DFT results

We ran rev-vdW-DF2 on the reaction MoO2(NH3)Cl* → MoO2Cl* + NH3* on Mo/N-terminated β-Mo2N(001) (remark: DFT didn't follow the whole path) and found that its transition-state Mo–N bond length for the bond being broken is 2.45 Å, its transition-state imaginary-mode wavenumber with immobile slab atoms, sign dropped is 67 cm^-1, its net charge on the adsorbate at the saddle point (Bader partitioning) is -1.12 e and its ZPE difference between transition state and initial state is -0.04 eV.
When the reaction Mo((CH3)3CN)2(N(CH3)2)2* → Mo((CH3)3CN)2(N(CH3)2)* + N(CH3)2* on Mo(110) precovered with 1.7 N(CH3)2 per nm² (surface cell area 1.75 nm²) is calculated with rev-vdW-DF2, the transition-state Mo–N bond length for the bond being broken is 2.56 Å, the transition-state imaginary-mode wavenumber with immobile slab atoms, sign dropped is 173 cm^-1, the net charge on the adsorbate at the saddle point (Bader partitioning) is -1.76 e and the ZPE difference between transition state and initial state is -0.09 eV.